- 4H-carborundum (P6$_{3}$mc), P$_\text{Si}$–V$_\text{C}$, carbon and silicon sites both quasi-cubic, net magnetic moments of 0 and 1 μB for charge states +1 and 0 respectively, charge state +1 in a metastable configuration: r2SCAN (remark: the carrier changes its orbital on the way; from an extrapolated curve; such barriers missed their lab check, and real ones can be far lower) classical capture barrier from the configuration-coordinate curves (electron capture at charge +1) 0.10 eV
- monoclinic HfO2 (P21/c), vacancy of O next to a vacancy of O, on the O site with 4 Hf neighbours at a mean 2.20 Å and the O site with 4 Hf neighbours at a mean 2.20 Å, net spin 1 μB at charge -1 and 0 μB at charge -2: DD-r²SCAN (remark: the spin is unsure; a lower electronic state was found; such barriers missed their lab check, and real ones can be far lower) classical capture barrier from the configuration-coordinate curves (electron capture at charge -1) 0.00 eV, Marcus capture barrier (electron capture at charge -1) 0.00 eV
- zinc-blende GaAs (F-43m), Se on As's site next to interstitial H, net spin 0 μB at charge +2 and 1 μB at charge +1, in a metastable form at charge +1: HSE06 (remark: one charge is never the lowest (negative U); the pair isn't bound at some charges; from an extrapolated curve; such barriers missed their lab check, and real ones can be far lower) classical capture barrier from the configuration-coordinate curves (electron capture at charge +2) 0.01 eV
- monoclinic ZrO2 (P21/c), Pd on Zr's site, net spin 2 μB at charge +2 and 1 μB at charge +1, in a metastable form at charge +1: r2SCAN (remark: the same atoms are lower as another defect; one charge would lose its carrier to a band; the host also self-traps holes; from an extrapolated curve; such barriers missed their lab check, and real ones can be far lower) classical capture barrier from the configuration-coordinate curves (hole capture at charge +1) 0.25 eV, Marcus capture barrier (hole capture at charge +1) 0.25 eV